Computed values

NbN [I41md], (110) surface, 5.1 Å film by TPSS -> CBM depth below vacuum 2.67 eV
tetragonal Y₂CdS₄ [I4₁/amd], In_{Cd}, 1 of 4 replaced by LDA -> ΔE_sub 0.27 eV
ScInAl2O6 [R3] by PW91 -> calculated electronic band gap 3.53 eV
orthorhombic ordered Mg₀.₂₅Cd₀.₇₅O [Amm2] by PBEsol+D3 -> electron band mass 0.11 m_0
ZrO2 [Pnma], (010) surface, 3.4 Å film by PBEsol -> ionization potential 7.21 eV
tetragonal ordered In₀.₅Al₀.₅P [P4̄m2], Ga_{Al}, 1 of 8 replaced by PBE -> ΔE_sub 0.45 eV
rhombohedral ordered ZnSe₀.₄Te₀.₆ (112̄0) [R3m], 8.4 Å thick layer by PBE (remark: doubtful: it includes the strain energy of another functional's geometry) -> surface energy γ 0.19 J m-2
trigonal Sc₂InN₃ (101̄0) [P3̄m1], 8.4 Å thick layer by r2SCAN -> mean NN distance 2.085 Å, height difference between the highest and lowest nuclei in the film 7.251 Å, minimum nearest-neighbour distance 1.997 Å
orthorhombic Pb₂CdAs₂ (100) [Cmc2₁], 9.0 Å thick layer by PBE -> ionization potential 4.30 eV
InSb3Se4TeS, sheet by PBE (remark: doubtful) -> CBM depth below vacuum 4.67 eV
orthorhombic Nb₈C₅N [Cmmm] by PBEsol (remark: doubtful: it includes the strain energy of another functional's geometry) -> heat of formation -0.69 eV atom⁻¹
A-gadolinium(III) oxide (0001), 11.7 Å thick layer by PBEsol -> CBM depth below vacuum 2.86 eV; vs measured: Gd2O3 (Ia-3): electron affinity = 2.5 eV